Calculated properties

1. Cu1 Rh1 Sb6 in C2/m: r2SCAN+rVV10 resistivity times mean free path along worst axis 31.2 ×10⁻¹⁶ Ω m²
2. Bi1 Ti2 Zr1 in Cmcm: r2SCAN meta-GGA resistivity times mean free path along worst axis 85.7 ×10⁻¹⁶ Ω m²
3. Co2 Fe1 N1 Ni1 in P4/mmm: r2SCAN meta-GGA resistivity times mean free path along worst axis 12.7 ×10⁻¹⁶ Ω m², spin polarisation of current 4 %
4. Ga1 Pd1 Sc3 in Cmcm: r2SCAN meta-GGA resistivity times mean free path along worst axis 101 ×10⁻¹⁶ Ω m²
5. Cu1 Ge1 La1 in P63/mmc: r2SCAN meta-GGA resistivity times mean free path along worst axis 152 ×10⁻¹⁶ Ω m²
6. La2Cu3 in Cmcm: r2SCAN meta-GGA resistivity times mean free path along worst axis 23.9 ×10⁻¹⁶ Ω m², spin polarisation of current -6 %
7. Y4IrSn3 in Pmm2: r2SCAN meta-GGA resistivity times mean free path along worst axis 53.9 ×10⁻¹⁶ Ω m²
8. Al3 Cu12 Ge1 in P4/mmm: r2SCAN meta-GGA resistivity times mean free path along worst axis 9.57 ×10⁻¹⁶ Ω m²
9. ZrTi3 in Pmm2: r2SCAN meta-GGA resistivity times mean free path along worst axis 14.1 ×10⁻¹⁶ Ω m²
10. HfTi2Ru in Immm: r2SCAN meta-GGA resistivity times mean free path along worst axis 15.2 ×10⁻¹⁶ Ω m²
11. Bi7 Zr10 in P-31m: r2SCAN meta-GGA resistivity times mean free path along worst axis 35.1 ×10⁻¹⁶ Ω m²
12. La2Pd8P in Amm2: r2SCAN meta-GGA resistivity times mean free path along worst axis 41.8 ×10⁻¹⁶ Ω m²
13. Hf4Ti2Al3C3 in C2/c: r2SCAN meta-GGA resistivity times mean free path along worst axis 63.1 ×10⁻¹⁶ Ω m²
14. Y8As3Se4 in C2/m: r2SCAN+rVV10 resistivity times mean free path along worst axis 33.5 ×10⁻¹⁶ Ω m²
15. In2 Sr1 Zn1 in Cmcm: r2SCAN meta-GGA resistivity times mean free path along worst axis 34.5 ×10⁻¹⁶ Ω m²
16. C1 Fe2 Ru1 Sc1 in P4/mmm: r2SCAN meta-GGA resistivity times mean free path along worst axis 35.6 ×10⁻¹⁶ Ω m²